Simulation summary

crystal	symmetry	system	method	remark	result	measured
ordered Sc0.5In0.25Ga0.25N	I4/mmm	titanium-for-gallium substitution, 1 in 4	PBE	-	substitutional energy -3.46 eV	-
(100) CSi surface	Ama2	8.6 Å film	PET-OMat-S (machine-learned potential)	-	surface energy per unit area 0.19 J/m2	CSi (phase not stated): mean surface energy = 2.8 J/m² (ceramic)
(10-10) WZ InP surface	-	10.9 Å film	PBE	-	surface energy per unit area 0.50 J/m2	InP (F-43m): surface energy = 0.86 J/m² ((110) face, fracture surface energy)
HfN8Si5	Pm	gallium-for-silicon substitution (site 5 of 5), 1 in 15	r2SCAN	doubtful: it includes the strain energy of another functional's geometry	substitutional energy 3.68 eV	-
Lu2O3 (lutetium oxide)	P-3m1	(0001) surface plane, 5.6 Å film	PBE	-	calculated Eg^dir 3.705 eV	bulk Lu2O3 (cubic, Ia-3): band gap = 5.8 eV
ordered Sc0.6Al0.4N	I4/mmm	-	PBEsol	-	lattice parameter a 3.075 Å; unit-cell edge length c 21.59 Å	-
InGaAlAs3 (indium gallium aluminum arsenide)	Pm	neutral arsenic vacancy (site 2 of 6), 24-atom cell	WC	doubtful	net μ_spin per cell 0.150 μB; maximum local spin moment 0.010 μB	-
TiCuAl4 intermetallic	I-4m2	neutral nitrogen at an interstitial site, 24-atom cell	PBEsol	-	average DOS within approximately ±0.4 eV of the Fermi level 0.461 states/eV per atom	-
MnAs (manganese arsenide)	Pnma	(100) surface plane, 10.8 Å film	PET-OMat-S (machine-learned potential)	-	surface energy per unit area 1.60 J/m2	-
Cu	I4/mmm	neutral interstitial copper, under -0.8% of biaxial strain in the (001) plane, 27-atom cell, from the pure elements	GFN1-xTB (tight binding)	doubtful: it relaxed to a cell whose proportions differ from the given one's by over 8%	defect formation enthalpy ΔHf 3.26 eV	-
ordered Ge0.5Si2.5N4	R-3m	neutral antisite germanium on the silicon sublattice (6-fold site), 28-atom cell, from the pure elements	TPSS	doubtful: it includes the strain energy of another functional's geometry	defect formation enthalpy ΔHf 2.97 eV	-
HfSeTe	P3m1	two-dimensional crystal, 4 layers	PW91	-	average DOS within approximately ±0.2 eV of the Fermi level 0.215 states/eV per atom	-